CuClI [P-1, triclinic] (uniaxial [100] strain of +1.5%, laterally clamped) was studied in r2SCAN+D3(BJ), where its density of states within about 0.2 eV of the Fermi level equals 0.556 states/eV per atom, its energy relative to the unstrained cell equals 0.227 meV/atom and its uniaxial stress, positive in tension equals 0.389 GPa.

Within WC, Pt3Ga2 [P-3m1] is found to have a density of states within about 0.2 eV of the Fermi level of 0.439 states/eV per atom.

NiPd2CuSn4 [C2/m] was studied in HISS, where its density of states within about 0.2 eV of the Fermi level equals 0.284 states/eV per atom.

Within BEEF-vdW, Hf2PdC [Cmcm, orthorhombic] is found to have a density of states within about 0.2 eV of the Fermi level of 0.590 states/eV per atom.

PbSiGe6 [I-4, tetragonal] ((110) biaxial strain, ε = -1.5%) was studied in GFN1-xTB (tight binding), where its density of states within about 0.2 eV of the Fermi level equals 0.044 states/eV per atom, its energy relative to the unstrained cell equals 4.260 meV/atom and its mean in-plane stress, positive in tension equals -1.704 GPa.

Ru7Mn3 [P3m1, trigonal] was studied in DFT (PBEsol), where its density of states within about 0.2 eV of the Fermi level equals 0.973 states/eV per atom.

AgZnGa2 [Cmcm, orthorhombic] was studied in HISS, where its density of states within about 0.2 eV of the Fermi level equals 0.250 states/eV per atom.

Au5Ag4Sb [P3m1, trigonal] (under 16 GPa) was studied in DFT (r2SCAN), where its density of states within about 0.2 eV of the Fermi level equals 0.238 states/eV per atom.

Within DFT (r2SCAN), TaCoIr [P6_3/mmc, hexagonal] is found to have a density of states within about 0.2 eV of the Fermi level of 0.681 states/eV per atom.

Within DFT (r2SCAN), CuAg5 [Cmmm] (-1.5% biaxial strain in the (001) plane) (remark: doubtful: the k-mesh, or the interpolation on it, may be too coarse) is found to have a density of states within about 0.2 eV of the Fermi level of 0.275 states/eV per atom.

PtAgCu2Al6 [P3m1] was studied in DFT (PBEsol), where its density of states within about 0.2 eV of the Fermi level equals 0.295 states/eV per atom.

Within r2SCAN+SOC, Ti2Sn [P6_3/mmc, hexagonal] is found to have a density of states within about 0.2 eV of the Fermi level of 0.472 states/eV per atom.

Ag4Mg5Tl [P4/mmm, tetragonal] ((001) biaxial strain, ε = +3%) was studied in DFT (r2SCAN), where its density of states within about 0.2 eV of the Fermi level equals 0.307 states/eV per atom and its mean in-plane stress, positive in tension equals 1.585 GPa.

Within DFT (PBEsol), ZrNi2In5 [I4/mmm, tetragonal] (+1.5% biaxial (001) strain at constant perpendicular cell length) is found to have a density of states within about 0.2 eV of the Fermi level of 0.379 states/eV per atom, an energy relative to the unstrained cell of 5.603 meV/atom and a mean in-plane stress, positive in tension of 3.195 GPa.

Lu [P63/mmc] was studied in hybrid DFT (HSE06), where its density of states within about 0.2 eV of the Fermi level equals 1.555 states/eV per atom and its mean Fermi velocity equals 3.161 10⁵ m/s.

MnFe3PdPt5 [Pmm2, orthorhombic] (keeping the MnFe3PdNi5 lattice) was studied in DFT-LDA (remark: doubtful), where its density of states within about 0.2 eV of the Fermi level equals 1.107 states/eV per atom, its spin polarisation near the Fermi level equals 4.89 % and its largest spin moment on one atom equals 1.855 μB.

Zn4NiAuGa2 [P4/mmm, tetragonal] (keeping the Zn4NiCuGa2 lattice) was studied in hybrid DFT (HSE06), where its density of states within about 0.2 eV of the Fermi level equals 0.211 states/eV per atom.

Within DFT (PBEsol), americium oxychloride [P4/nmm, tetragonal] (remark: doubtful) is found to have a density of states within about 0.2 eV of the Fermi level of 1.594 states/eV per atom and a spin polarisation near the Fermi level of 100 %.

Within DFT (PBEsol), Ba4Ni [Fdd2, orthorhombic] ((001) biaxial strain, ε = -1%) is found to have a density of states within about 0.2 eV of the Fermi level of 0.876 states/eV per atom, an energy relative to the unstrained cell of 0.848 meV/atom and a mean in-plane stress, positive in tension of -0.248 GPa.

Ag3In2 [P-3m1] was studied in DFT-LDA, where its density of states within about 0.2 eV of the Fermi level equals 0.248 states/eV per atom.

Cu4InAl [C2/m] was studied in hybrid DFT (HSE06), where its density of states within about 0.2 eV of the Fermi level equals 0.192 states/eV per atom.

Within r2SCAN-L, TiFe3Tl2 [P4/mmm, tetragonal] (remark: doubtful) is found to have a density of states within about 0.2 eV of the Fermi level of 0.582 states/eV per atom, a spin polarisation near the Fermi level of -39.97 % and a largest spin moment on one atom of 2.706 μB.

Within DFT (r2SCAN), Hf2CAs [P6_3/mmc, hexagonal] ((0001) biaxial strain, ε = -1%) is found to have a density of states within about 0.2 eV of the Fermi level of 0.450 states/eV per atom, an energy relative to the unstrained cell of 3.282 meV/atom and a mean in-plane stress, positive in tension of -3.282 GPa.

Within SOGGA, Cs2CrClBr5 [I4mm, tetragonal] is found to have a density of states within about 0.2 eV of the Fermi level of 1.010 states/eV per atom, a spin polarisation near the Fermi level of 76.27 % and a largest spin moment on one atom of 2.272 μB.